Calculations on SrHfTa2O8 (space group Cm) (+0.75% biaxial strain parallel to (001)) with DFT (PBE) (remark: doubtful) yield a reciprocal of the direction-averaged inverse hole effective mass of 3.180 m0. Calculations on YScInN3 (space group I4mm) with DFT (PBEsol) (remark: without LO-TO splitting) yield a highest-frequency Γ mode without LO–TO splitting of 576 cm^-1. With DFT (PBE), we obtain for cubic BaF2 (space group Fm-3m) (+0.8% uniaxial strain along [111]) a strain energy E_s of 0.238 meV atom⁻¹ and a tension-positive uniaxial stress of 0.488 GPa. Calculations on ZrSi3Ge4 (space group P3m1) with DFT (PBE) (remark: doubtful: the gap is so narrow that the bands may be crossed or inverted) yield a calculated minimum direct energy gap of 0.433 eV.